{"formula": "gaseous AlMe(iBu)", "case": "name: isobutyl(methyl)aluminium", "xc": "ωB97M-V//ωB97X-D3(BJ)", "root-mean-square radius of the extra electron's orbital in the relaxed anion [Å]": 2.2}
{"formula": "gaseous MnI(CO)3", "case": "name: tricarbonyliodomanganese", "xc": "ωB97M-V//ωB97X-D3(BJ)", "root-mean-square radius of the extra electron's orbital in the relaxed anion [Å]": 1.6}
{"formula": "gaseous GaMe(OtBu)", "case": "name: (tert-butoxo)(methyl)gallium", "xc": "ωB97M-V//ωB97X-D3(BJ)", "root-mean-square radius of the extra electron's orbital in the relaxed anion [Å]": 2.1}
{"formula": "gaseous AuCl(PH3)", "case": "name: chloro(phosphine)gold", "xc": "ωB97M-V//ωB97X-D3(BJ)", "remark": "the ion may have a lower form", "root-mean-square radius of the extra electron's orbital in the relaxed anion [Å]": 2.6}
{"formula": "gaseous InMe2(NHtBu)", "case": "name: (tert-butylamido)dimethylindium", "xc": "ωB97M-V//ωB97X-D3(BJ)", "root-mean-square radius of the extra electron's orbital in the relaxed anion [Å]": 2.4}
{"formula": "gaseous Al(SiH3)Cl2", "case": "name: dichloro(silyl)aluminium", "xc": "ωB97M-V//ωB97X-D3(BJ)", "root-mean-square radius of the extra electron's orbital in the relaxed anion [Å]": 2.2}
{"formula": "gaseous SiMe(OH)2", "case": "name: dihydroxo(methyl)silicon", "xc": "ωB97M-V//ωB97X-D3(BJ)", "root-mean-square radius of the extra electron's orbital in the relaxed anion [Å]": 1.9}
{"formula": "gaseous GaEt2Cl", "case": "name: chlorodiethylgallium", "xc": "ωB97M-V//ωB97X-D3(BJ)", "root-mean-square radius of the extra electron's orbital in the relaxed anion [Å]": 2.1}
{"formula": "gaseous Mo(MeCp)(NO)", "case": "name: (methylcyclopentadienyl)(nitrosyl)molybdenum", "xc": "ωB97M-V//ωB97X-D3(BJ)", "root-mean-square radius of the extra electron's orbital in the relaxed anion [Å]": 2.1}
{"formula": "gaseous GaMe2(NEtMe)", "case": "name: (ethylmethylamido)dimethylgallium", "xc": "ωB97M-V//ωB97X-D3(BJ)", "remark": "the ion is at best metastable", "root-mean-square radius of the extra electron's orbital in the relaxed anion [Å]": 2.5}
{"formula": "gaseous AlMe2F", "case": "name: fluorodimethylaluminium", "xc": "ωB97M-V//ωB97X-D3(BJ)", "remark": "the ion is at best metastable", "root-mean-square radius of the extra electron's orbital in the relaxed anion [Å]": 2.5}
{"formula": "gaseous AlMe2(NHMe)", "case": "name: dimethyl(methylamido)aluminium", "xc": "ωB97M-V//ωB97X-D3(BJ)", "remark": "the ion is at best metastable", "root-mean-square radius of the extra electron's orbital in the relaxed anion [Å]": 3.0}
{"formula": "gaseous Sn(tBu)(NMe2)3", "case": "name: (tert-butyl)tris(dimethylamido)tin", "xc": "ωB97M-V//ωB97X-D3(BJ)", "root-mean-square radius of the extra electron's orbital in the relaxed anion [Å]": 2.3}
{"formula": "gaseous Al(O)Me", "case": "name: methyloxoaluminium", "xc": "ωB97M-V//ωB97X-D3(BJ)", "root-mean-square radius of the extra electron's orbital in the relaxed anion [Å]": 2.3}
{"formula": "gaseous AlMe2(NH2)", "case": "name: amidodimethylaluminium", "xc": "ωB97M-V//ωB97X-D3(BJ)", "remark": "more diffuse functions might bind the anion more; the ion is at best metastable", "root-mean-square radius of the extra electron's orbital in the relaxed anion [Å]": 3.1}
{"formula": "gaseous SiOFBr", "case": "name: bromofluorooxosilicon", "xc": "ωB97M-V//ωB97X-D3(BJ)", "root-mean-square radius of the extra electron's orbital in the relaxed anion [Å]": 1.9}
{"formula": "gaseous RhCp(CO)(PF3)", "case": "name: carbonyl(cyclopentadienyl)(trifluorophosphine)rhodium", "xc": "ωB97M-V//ωB97X-D3(BJ)", "root-mean-square radius of the extra electron's orbital in the relaxed anion [Å]": 2.2}
{"formula": "gaseous SiMe2(OEt)", "case": "name: ethoxodimethylsilicon", "xc": "ωB97M-V//ωB97X-D3(BJ)", "root-mean-square radius of the extra electron's orbital in the relaxed anion [Å]": 1.9}
{"formula": "gaseous InH3(AsH3)", "case": "name: (arsine)trihydridoindium", "xc": "ωB97M-V//ωB97X-D3(BJ)", "root-mean-square radius of the extra electron's orbital in the relaxed anion [Å]": 2.7}
{"formula": "gaseous AlEt2Cl", "case": "name: chlorodiethylaluminium", "xc": "ωB97M-V//ωB97X-D3(BJ)", "root-mean-square radius of the extra electron's orbital in the relaxed anion [Å]": 2.3}
{"formula": "gaseous Ga(NCO)3", "case": "name: tris(isocyanato)gallium", "xc": "ωB97M-V//ωB97X-D3(BJ)", "root-mean-square radius of the extra electron's orbital in the relaxed anion [Å]": 2.1}
{"formula": "gaseous GeMe2F2", "case": "name: difluorodimethylgermane", "xc": "ωB97M-V//ωB97X-D3(BJ)", "remark": "the ion is at best metastable", "root-mean-square radius of the extra electron's orbital in the relaxed anion [Å]": 1.9}
{"formula": "gaseous PtBr2(CO)2", "case": "name: dibromodicarbonylplatinum", "xc": "ωB97M-V//ωB97X-D3(BJ)", "root-mean-square radius of the extra electron's orbital in the relaxed anion [Å]": 2.3}
{"formula": "gaseous PbMe4", "case": "name: tetramethyllead", "xc": "ωB97M-V//ωB97X-D3(BJ)", "remark": "the ion is at best metastable", "root-mean-square radius of the extra electron's orbital in the relaxed anion [Å]": 2.6}